r²SCAN+rVV10 run on Ge2RuZr2 (space group P4/mbm), neutral Ru self-interstitial (Ru_i), 30-atom cell, from the pure elements finished: ΔEf = 1.50 eV
MACE-MPA-0 (machine-learned potential) run on Se3Y4Zn (space group I4/mmm), neutral Zn vacancy defect (v_Zn), 32-atom cell, from the pure elements finished: ΔEf = 1.06 eV